DFT results

compound, system, theory, remark, O 1s binding energy relative to the average for oxygen in the defect-free film [eV]
a-InGaZnO4, "O atom (of a hydroxyl; neighbours Zn at 2.05 Å (which has 4 O), Zn at 2.09 Å (5 O), In at 2.28 Å (6 O); H at 0.971 Å; 0.97 Å from the defect) at interstitial H (charge +1; as a hydroxyl; nearest metals Zn at 2.3 Å, Zn at 2.3 Å, Zn at 2.5 Å, In at 2.6 Å and Ga at 2.9 Å)", r2SCAN ΔSCF, "a learned potential made the glass; without the cell's charged background, about 0.2 eV higher per unit of positive charge", 1.92